{"formula": "gaseous TiCl3(NSi2H6)", "case": "name: trichloro(disilylamido)titanium", "xc": "binary-encounter-Bethe (BEB) theory on G0W0 levels//ωB97X-D3(BJ)", "remark": "not checked against measurements", "total electron impact ionisation cross-section at 12 eV [Å²]": 0.209, "total electron impact ionisation cross-section at 15 eV [Å²]": 3.20, "total electron impact ionisation cross-section at 20 eV [Å²]": 9.24, "total electron impact ionisation cross-section at 30 eV [Å²]": 17.2, "total electron impact ionisation cross-section at 50 eV [Å²]": 23.0, "total electron impact ionisation cross-section at 70 eV [Å²]": 23.9}
{"formula": "gaseous AlMe2(vinyl)", "case": "name: dimethyl(vinyl)aluminium", "xc": "binary-encounter-Bethe (BEB) theory on G0W0 levels//ωB97X-D3(BJ)", "remark": "not checked against measurements", "total electron impact ionisation cross-section at 12 eV [Å²]": 0.751, "total electron impact ionisation cross-section at 15 eV [Å²]": 2.51, "total electron impact ionisation cross-section at 20 eV [Å²]": 6.20, "total electron impact ionisation cross-section at 30 eV [Å²]": 11.2, "total electron impact ionisation cross-section at 50 eV [Å²]": 14.7, "total electron impact ionisation cross-section at 70 eV [Å²]": 15.2}